Simulation summary

FeZnCu4Ge2S8 [Amm2, No. 38]; DFT-r2SCAN; rms displacement along one axis at 298 K (Cu): 0.117 Å; rms displacement along one axis at 298 K (Zn): 0.105 Å; rms displacement along one axis at 298 K (Fe): 0.098 Å; rms displacement along one axis at 298 K (Ge): 0.085 Å; rms displacement along one axis at 298 K (S): 0.091 Å
ordered CdTe0.5S0.5 [P-4m2, No. 115]; r²SCAN+rVV10; rms displacement along one axis at 298 K (Cd): 0.148 Å; rms displacement along one axis at 298 K (Te): 0.130 Å; rms displacement along one axis at 298 K (S): 0.126 Å
ordered Cd0.25Zn0.75Se [P-4m2, No. 115]; r²SCAN+rVV10; rms displacement along one axis at 298 K (Cd): 0.131 Å; rms displacement along one axis at 298 K (Zn): 0.116 Å; rms displacement along one axis at 298 K (Se): 0.103 Å
Pb3Na6P4S16 [R3m, No. 160]; DFT-r2SCAN; rms displacement along one axis at 298 K (Na): 0.203 Å; rms displacement along one axis at 298 K (Pb): 0.144 Å; rms displacement along one axis at 298 K (P): 0.114 Å; rms displacement along one axis at 298 K (S): 0.135 Å
MnCuTe4O10 [P42/nbc, No. 133]; r²SCAN+U; rms displacement along one axis at 298 K (Cu): 0.100 Å; rms displacement along one axis at 298 K (Mn): 0.096 Å; rms displacement along one axis at 298 K (Te): 0.089 Å; rms displacement along one axis at 298 K (O): 0.111 Å
Cr3KSe3 [P63/m, No. 176]; DFT-r2SCAN; rms displacement along one axis at 298 K (K): 0.162 Å; rms displacement along one axis at 298 K (Cr): 0.105 Å; rms displacement along one axis at 298 K (Se): 0.109 Å
Cu2MgSiSe4 [I-42m]; DFT-r2SCAN; rms displacement along one axis at 298 K (Cu): 0.134 Å; rms displacement along one axis at 298 K (Mg): 0.123 Å; rms displacement along one axis at 298 K (Si): 0.092 Å; rms displacement along one axis at 298 K (Se): 0.101 Å
Ni2Mn3 [P4/mmm, No. 123]; DFT-r2SCAN; rms displacement along one axis at 298 K (Mn): 0.074 Å; rms displacement along one axis at 298 K (Ni): 0.070 Å
MoZnN2 [P63mc, No. 186]; DFT-r2SCAN; rms displacement along one axis at 298 K (Zn): 0.080 Å; rms displacement along one axis at 298 K (Mo): 0.043 Å; rms displacement along one axis at 298 K (N): 0.059 Å
LiLaC2O6 [C2/c, No. 15]; DFT-r2SCAN; rms displacement along one axis at 298 K (Li): 0.112 Å; rms displacement along one axis at 298 K (La): 0.077 Å; rms displacement along one axis at 298 K (C): 0.084 Å; rms displacement along one axis at 298 K (O): 0.106 Å
potassium bismuth sulfide (KBiS2) [R-3m, No. 166]; r²SCAN+rVV10; rms displacement along one axis at 298 K (K): 0.127 Å; rms displacement along one axis at 298 K (Bi): 0.110 Å; rms displacement along one axis at 298 K (S): 0.107 Å
AlVO3 [P-1]; r²SCAN+U; rms displacement along one axis at 298 K (Al): 0.058 Å; rms displacement along one axis at 298 K (V): 0.056 Å; rms displacement along one axis at 298 K (O): 0.064 Å